First-principles data

LAK on r2SCAN geometries run on amorphous phase of InGaZnO4 (270 K/ps quench), In atom (bonded to 5 O; 2.75 Å from the defect) at an O vacancy holding one H (charge +1; as H on metal; the missing O was bonded to 2 In and 2 Ga; nearest metals Ga at 1.9 Å, In at 2.2 Å, Ga at 2.6 Å, In at 2.8 Å and In at 3.5 Å) (remark: such values missed their lab check, which had only other elements; a learned potential made the glass) finished: nuclear quadrupole interaction constant C_Q(¹¹⁵In) = 241 MHz